{"formula": "MoNbZr2C4", "sg": "R3m", "xc": "r²SCAN", "field gradient Vzz (Nb) [×10²¹ V/m²]": 0.55, "field gradient's asymmetry (Nb)": 0.00, "quadrupole coupling size (Nb) [MHz]": 4.25, "highest NQR line (Nb) [MHz]": 0.709, "field gradient Vzz (Mo) [×10²¹ V/m²]": -4.98, "field gradient's asymmetry (Mo)": 0.00}
{"formula": "Pd3In2Se2", "sg": "R-3m", "xc": "r²SCAN", "field gradient Vzz (Se) [×10²¹ V/m²]": 1.17, "field gradient's asymmetry (Se)": 0.00}
{"formula": "Mo2Nb2Ta", "sg": "Cmcm", "xc": "r²SCAN", "field gradient Vzz (Ta) [×10²¹ V/m²]": 3.14, "field gradient's asymmetry (Ta)": 0.99, "quadrupole coupling size (Ta) [MHz]": 241, "highest NQR line (Ta) [MHz]": 46.1}
{"formula": "Mg3Al4Ge2", "sg": "P-62m", "xc": "r²SCAN", "field gradient Vzz (Mg) [×10²¹ V/m²]": 0.17, "field gradient's asymmetry (Mg)": 0.66, "quadrupole coupling size (Mg) [MHz]": 0.805, "highest NQR line (Mg) [MHz]": 0.225, "field gradient Vzz (Ge) [×10²¹ V/m²]": -1.45, "field gradient's asymmetry (Ge)": 0.00}
{"formula": "In2PtSr5", "sg": "Pbam", "xc": "r²SCAN", "field gradient Vzz (In) [×10²¹ V/m²]": 10.7, "field gradient's asymmetry (In)": 0.18, "quadrupole coupling size (In) [MHz]": 199, "highest NQR line (In) [MHz]": 33.1}
{"formula": "Y8NTe4S3", "sg": "R-3m", "xc": "r²SCAN", "field gradient Vzz (N) [×10²¹ V/m²]": 0.02, "field gradient Vzz (S) [×10²¹ V/m²]": 1.45, "field gradient's asymmetry (S)": 0.82, "quadrupole coupling size (S) [MHz]": 2.43, "highest NQR line (S) [MHz]": 1.35}
{"formula": "SrB2S4", "sg": "Cc", "xc": "r²SCAN", "field gradient Vzz (Sr) [×10²¹ V/m²]": -3.83, "field gradient's asymmetry (Sr)": 0.40, "quadrupole coupling size (Sr) [MHz]": 28.2, "highest NQR line (Sr) [MHz]": 4.64}
{"formula": "Ga2In3Sr3", "sg": "Cmcm", "xc": "r²SCAN", "field gradient Vzz (Ga) [×10²¹ V/m²]": 1.11, "field gradient's asymmetry (Ga)": 0.07, "quadrupole coupling size (Ga) [MHz]": 4.58, "highest NQR line (Ga) [MHz]": 2.29}
{"formula": "GeI3Cl", "sg": "Pmn21", "xc": "r²SCAN+rVV10", "field gradient Vzz (Ge) [×10²¹ V/m²]": 1.13, "field gradient's asymmetry (Ge)": 0.32, "quadrupole coupling size (Ge) [MHz]": 5.35, "highest NQR line (Ge) [MHz]": 0.884, "field gradient Vzz (Cl) [×10²¹ V/m²]": 25.0, "field gradient's asymmetry (Cl)": 0.05}
{"formula": "Sn4CoFe", "sg": "I422", "xc": "r²SCAN", "field gradient Vzz (Sn) [×10²¹ V/m²]": -11.6, "field gradient's asymmetry (Sn)": 0.28}
{"formula": "GeVO4", "sg": "Cmmm", "xc": "r²SCAN+U", "field gradient Vzz (Ge) [×10²¹ V/m²]": 3.70, "field gradient's asymmetry (Ge)": 0.78, "quadrupole coupling size (Ge) [MHz]": 17.5, "highest NQR line (Ge) [MHz]": 2.77, "field gradient Vzz (V) [×10²¹ V/m²]": 9.39, "field gradient's asymmetry (V)": 0.04}
{"formula": "SnLa3Sb2", "sg": "Immm", "xc": "r²SCAN+rVV10", "field gradient Vzz (Sn) [×10²¹ V/m²]": 9.78, "field gradient's asymmetry (Sn)": 0.81, "field gradient Vzz (Sb) [×10²¹ V/m²]": -0.41, "field gradient's asymmetry (Sb)": 0.64, "quadrupole coupling size (Sb) [MHz]": 5.36, "highest NQR line (Sb) [MHz]": 1.50}